DFT results

SevenNet-0 (machine-learned potential) gives MnNi6Ga (space group P4/mmm) a lowest zone-center optical phonon frequency (negative if imaginary) of 118.5 cm-1.